crystal & case & method & remark & result \\
\hline
hydroxylated β-Ga₂O₃(010) surface (5.8 terminal OH nm⁻², 5.8 bridging OH nm⁻²) & reaction O-GaMe2* + O → O-GaOMe* + Me (ligand's substitution by a radical; following O-H* + GaMe3 → O-GaMe2* + CH4; the grafted Ga is bonded to one O and one OH of the surface), in-plane supercell area 1.37 nm² & transition-state theory on RPBE//r²SCAN+rVV10 & not checked against measurements; a lower path may exist & common logarithm of the barrier-crossing frequency per free site, in s⁻¹, from the gas at 1 Torr and 100 °C 3.4; common logarithm of the barrier-crossing frequency per free site, in s⁻¹, from the gas at 1 Torr and 200 °C 3.5; common logarithm of the barrier-crossing frequency per free site, in s⁻¹, from the gas at 1 Torr and 300 °C 3.7; common logarithm of the barrier-crossing frequency per free site, in s⁻¹, from the gas at 1 Torr and 400 °C 3.8; log10(k/s⁻¹) from the adsorbed state at 100 °C 8.2; log10(k/s⁻¹) from the adsorbed state at 200 °C 9.2 \\
SiCl₂SiCl₃ adsorbed on the silicon-terminated (112) face of tetragonal WSi₂ already covered with 4.8 nitrogen atoms per square nanometer & slab cell with a surface area of 1.24 nm² & RPBE//rev-vdW-DF2 & the same calculation in rev-vdW-DF2 missed its lab check on clean surfaces; the surface itself rearranges; the layer rearranges into a lower form than its reference & reaction energy to form it from the gases HCl, SiH₄ and H₂ -3.40 eV \\
CoH(PF₃)₄* → Co(PF₃)₄* + H* on a CoSi(100) slab (Co/Si-terminated) with a preadsorbed H coverage of 10.2 nm⁻² & slab cell with a surface area of 1.56 nm² & RPBE//rev-vdW-DF2 & the barrier may be too high, as the path starts above the reactants' lowest state; no saddle, and the path may rise further; the reactant is unbound in this method, so this means little & activation energy along the proposed path, from the adsorbed reactant 1.20 eV \\
reactant complex of the gas-phase silylation Cu(acac)2 + SiHCl3 → Cu(SiCl3)(acac) + Hacac & doublet; Hacac: acetylacetone (enol), acac: acetylacetonate & PW6B95-D3(BJ)//ωB97X-D3(BJ) & not checked against measurements & enthalpy change from the free reactants at 298 K -26.8 kJ/mol \\
amorphous In-Ga-O with In:Ga = 2:1 & O atom (of those within 4 Å) whose 1s level changes most at an O vacancy (charge 0) & r²SCAN ΔSCF & not checked against measurements; a learned potential made the glass; some sites may ionize in a larger cell; some sites aren't minima in HSE06; some sites include a lasting rearrangement of the glass & mean O 1s core-level binding-energy shift over 29 sites (relative to the O mean in the defect-free film) 0.04 eV; lowest O 1s core-level shift among 29 sites, relative to the mean O 1s binding energy of the defect-free film -0.62 eV; shift in O 1s core-electron binding energy (ΔCEBE) from the O average of the film without defects, maximum of 29 sites 0.87 eV; 1σ scatter in ΔE_B(O 1s) over 29 sites 0.41 eV; ΔE_B(O 1s) averaged over the 4 sites with a first coordination shell of 2 In and 1 Ga, measured from the mean O value in the film without defects -0.38 eV; ΔE_B(O 1s) averaged over the 6 sites with a first coordination shell of 2 In and 2 Ga, measured from the mean O value in the film without defects 0.16 eV \\
cyclo[CCH(O)CH₂CH₂CCHCH₂CH₂](ads) on Rh(100) & - & r²SCAN+rVV10//rev-vdW-DF2 & the same calculation in rev-vdW-DF2 missed its lab check; some starts fell apart, so it may be short-lived & reaction energy to form it from the gases H₂O, CH₄ and H₂ 7.05 eV \\
Al₂O₃/Al₀.₂₅Ga₀.₇₅N(0001) with N_O near the interface & z = 0.7 Å into the a-Al₂O₃ from interface 1, Al₀.₂₅Ga₀.₇₅N Ga face (0001) against amorphous Al₂O₃, coordinated by 2 Al and 1 Ga & r2SCAN meta-GGA & one site in one model; the same calculation in HSE06 missed its lab check & (0/-1) charge transition level above the VBM of Al₀.₂₅Ga₀.₇₅N 1.90 eV \\
product complex of the gas-phase ligand exchange Ti(CH3CH(CH3)O)4 + Si2H6 → TiH(CH3CH(CH3)O)3 + CH3CH(CH3)OSiH2SiH3 & spin-zero state & ωB97X-D3(BJ) & - & silicon–oxygen distance for the bond that the reaction forms 1.70 Å; Mayer bond order for the silicon–oxygen bond established in the course of the reaction 0.87 \\